{"formula": "Ag3GaSe4Sr", "sg": "P42/mmc, no. 131", "xc": "DFT (r2SCAN)", "V/N [Å^3/atom]": 24.1}